Within rev-vdW-DF2, neighbouring upper- and lower-sublayer S vacancies in free-standing monolayer 1T-HfS₂ (remark: depends on the cell's size; not checked against measurements) is found to have a neutral formation energy referenced to α-S of 7.15 eV, a neutral-state formation energy at the Hf-rich chemical potential limit of 2.44 eV and a neutral-state formation energy at the S-rich chemical potential limit of 7.15 eV.
Within rev-vdW-DF2//PBE0-D3(BJ), the gas-phase reaction Si(CH3)3(OCH(CH2N(CH3)2)(CH3)) → CH3CHCHN(CH3)CH3 + Si(CH3)3(OH) (remark: not checked against measurements) is found to have a reaction enthalpy at 298 K of 29.7 kJ mol⁻¹.
An O atom (bonded to 1 In and 2 Ga; 3.79 Å from the defect) at an O vacancy holding one H (charge -1; as H on metal; the missing O was bonded to 1 In and 2 Ga; nearest metals Ga at 1.9 Å, Ga at 2.0 Å, In at 2.2 Å, In at 3.1 Å and Ga at 3.2 Å) in amorphous In-Ga oxide (In:Ga = 1:1) was studied in HSE06 on r2SCAN geometries (remark: such values missed their lab check; a learned potential made the glass; it may ionize in a larger cell; metals trap two of the electrons, and in HSE06 such forms are almost never as stable as charge +1), where its C_Q(¹⁷O) equals 4.91 MHz.
cyclo[C(CCH₂)CCHCHCH](ads) on NiAl(110), Al/Ni-terminated was studied in r2SCAN+rVV10//rev-vdW-DF2 (remark: the same calculation in rev-vdW-DF2 missed its lab check), where its formation energy relative to CH₄(g) and H₂(g) equals 9.36 eV.
Within HSE, the O-site F dopant in amorphous InGaZnO (In/Ga/Zn = 3/1/1) (mean over sites, Fermi level at the conduction band minimum, against ½F2 and ½O2) (remark: a learned potential made the glass; not checked against measurements; some sites trap no further electrons) is found to have an energy of formation for charge state +1 of -1.31 eV.
the elementary step Rh(C₂H₄)F₅* + * → RhF₅* + C₂H₄* on Rh(111) was studied in optB88-vdW//rev-vdW-DF2 (remark: the same calculation in rev-vdW-DF2 missed its lab check), where its forward activation barrier from the adsorbed reactant equals 1.41 eV.
ZrCo3B2 [P6/mmm] was studied in TASK (remark: not checked against measurements; the lattice has imaginary phonons at 295 K in one or more functionals), where its ballistic-limit conductance per cross-sectional area, current crossing the (0001) plane equals 1.01 ×10¹⁵ S/m², its ballistic-limit conductance per cross-sectional area, current crossing the (101̄0) plane equals 0.397 ×10¹⁵ S/m², its ballistic-limit conductance per cross-sectional area, current crossing the (112̄0) plane equals 0.393 ×10¹⁵ S/m², its ballistic-limit conductance per cross-sectional area, current crossing the (101̄1) plane equals 0.876 ×10¹⁵ S/m² and its ballistic conductance per area, mean over all planes equals 0.661 ×10¹⁵ S/m².
Within ωB97M-V/SMD//B3LYP-D4, OH⁻ attack on SiH(SiH₃)₂–Cl (molecular model of silicon after a halogen etch) in water with rupture of the Si–Cl bond (3 further explicit waters, etchant at 1 mol/L, direct path with no adduct) (remark: this method missed its lab check; the change with temperature is unreliable; rough, as its top isn't a saddle) is found to have a largest free energy barrier at 80 °C measured from the reactants or any preceding minimum of 46.0 kJ mol⁻¹ and a decadic logarithm of the Eyring–Polanyi rate per bond in s⁻¹ at 80 °C with etchant at 1 mol dm⁻³ of 6.1.
In_Al near the a-Al₂O₃/a-InGaZn₄O₇ interface (0.9 Å into the amorphous Al2O3 from interface 1, at a site bonded to 4 O, Fermi level at the VBM of amorphous InGaZn4O7, against tetragonal In and fcc Al) was studied in HISS (remark: one site in one model; not converged with the cell's size; a hybrid's energy for a metal is a doubtful reference; not checked against measurements), where its formation energy for a defect charge of +1 equals 3.47 eV.
Within r2SCAN on HSE06 geometries, germanium on the aluminum site in sapphire (Al₂O₃) (charge -2, spin 1/2, about C3 symmetry, nucleus: Ge with 3 O at 2.05 Å, part of the defect and with the most spin) (remark: this charge is never the stable one) is found to have a nuclear quadrupole coupling constant CQ of ⁷³Ge of 154 MHz and a Voronoi spin population of the atom of 0.553 electrons.
Within r2SCAN+rVV10, polar orthorhombic (Pca21) HfO2 with Gd on 6.25% of the cation sites and Nb on 6.25% of the cation sites (stress-free, one quasi-random Hf28Gd2Nb2O64 cell, single domain, axis 1 the long one and 3 along the polarization as counted from fluorite) (remark: not checked against measurements) is found to have a stiffness coefficient C11 of 386 GPa, a stiffness coefficient C22 of 404 GPa, a stiffness coefficient C33 of 388 GPa, a stiffness coefficient C23 of 131 GPa, a stiffness coefficient C13 of 115 GPa and a stiffness coefficient C12 of 150 GPa.
Within GGA-PBEsol, a rutile TiO₂ supercell (8 formula units) containing 1 oxygen vacancy and 2 Ga substituting for Ti (lowest arrangement found, (110) film clamped to the lattice of RuO2, space group P1, the ideal rutile cell's axes a ≤ b) (remark: the same calculation in r2SCAN+rVV10 missed its lab check; for one orientation of the dopants; the cell is polar, so this may be a frozen ferroelectric's response; r2SCAN+rVV10 missed a lab check of how strain shifts anatase's soft mode; undoped rutile TiO2 comes out much too soft) is found to have a frequency of the a-polarised soft phonon of 75 cm-1, a soft-mode frequency ωs in the b direction of 75 cm-1, a wavenumber of the soft transverse optical phonon polarised along c of 117 cm-1, a proportion of the ionic dielectric response along a arising from the soft phonon of 0.29, a fractional soft-mode contribution to ε_ion along b of 0.22 and a soft-mode fraction of the ionic dielectric tensor component ε_ion,cc of 0.31.
Within ωB97M-V//ωB97X-D3(BJ), gaseous IrOCl4 (name: tetrachlorooxoiridium) is found to have a contribution of iridium 5d atomic orbitals to the molecular orbital holding the excess electron in the relaxed anion of 45 %, a contribution of chlorine 3p atomic orbitals to the molecular orbital holding the excess electron in the relaxed anion of 30 %, a contribution of oxygen 2p atomic orbitals to the molecular orbital holding the excess electron in the relaxed anion of 25 % and a r_rms (added-electron orbital, anion at its optimized geometry) of 1.8 angstrom.
Within r2SCAN+rVV10, one NH3 molecule on free-standing graphene with a six-atom hole (one ring) whose 6 rim atoms are replaced by N (at the transition state for passing through) is found to have a highest harmonic normal-mode frequency of the guest with all host atoms fixed of 3674 cm-1, a 2nd highest harmonic vibrational frequency of the guest (sheet fixed) of 3668 cm-1, a harmonic wavenumber ν̃ of the 3rd highest guest mode (rigid sheet) of 3424 cm-1, a 4th highest harmonic wavenumber of the guest species (membrane atoms fixed) of 1566 cm-1, a 5th highest harmonic wavenumber of the guest species (membrane atoms fixed) of 1562 cm-1 and a 6th highest harmonic wavenumber of the guest species (membrane atoms fixed) of 606 cm-1.
an isolated pair of neutral N and Xe atoms (lowest electronic state found, classical scattering by the repulsive part of the potential, by centre-of-mass energy) was studied in scalar-relativistic Hartree-Fock (remark: not checked against measurements), where its momentum-transfer cross section at 100 eV equals 3.27 Å², its momentum-transfer cross section at 300 eV equals 1.87 Å², its momentum-transfer cross section at 1000 eV equals 0.880 Å² and its momentum-transfer cross section at 3000 eV equals 0.390 Å².
Within DFT-LDA, cation-deficient wurtzite Al₀.₇₅Sc₀.₂₅N with 4.17% of cation sites vacant to compensate Ti on 12.5% of cation sites (stress-free, one quasi-random Al28Sc12Ti6N48 cell, single domain) (remark: the same calculation in r2SCAN+rVV10 missed its lab check; uncertain, as one strain is very soft; functionals disagree widely) is found to have a piezoelectric tensor component d33 of 392.7 pm/V.